Calculated properties

[r²SCAN+D3(BJ)] orthorhombic C6H4IN3 in Fdd2: conduction-band effective mass = 1.64 m0
[r2SCAN] orthorhombic SnSi3O8 in Immm, -2.25% uniaxial strain parallel to [100]: volume = 9 Å³ per atom
[rev-vdW-DF2] C10H6As4O4 in Fmmm, +2.4% biaxial strain in the (001) plane: calculated energy band gap = 0.0 eV
[PET-OMAD-S (machine-learned potential)] rhombohedral Pd3Sb2Sn3 in R-3m: heat of formation = -0.1 eV/atom